monoclinic ZrO₂ (P2₁/c), tellurium substitutional on oxygen, charge -1, spin 1/2, on the O site with 3 Zr at a mean 2.09 Å, about C1 symmetry, nucleus: Zr with 7 O at 2.04 to 2.30 Å, 3.07 Å from the atom with the most spin by DD-PBE0 on HSE06 geometries (remark: not checked against measurements) -> ⁹¹Zr nuclear quadrupole coupling constant (NQCC) 4.58 MHz